First-principles data

diamond cubic elemental silicon (space group Fd-3m, no. 227), complex of Ge at a substitutional site and Te at a substitutional site, charge +1, spin 1/2, about C3v symmetry, nucleus: Te with 3 Si at 2.63 to 2.64 Å and 1 Ge at 2.73 Å, part of the defect, 2.73 Å from the atom with the most spin | DFT-HSE06 (remark: probably depends on the cell's size; sensitive to the k-mesh; the isotropic part lacks core polarization; in a test radical the isotropic part was over 25% off the all-electron value) | ¹²⁵Te isotropic hyperfine coupling constant A_iso: -3526 MHz | anisotropic ¹²⁵Te hyperfine constant b (A∥ = a + 2b): 2.92 MHz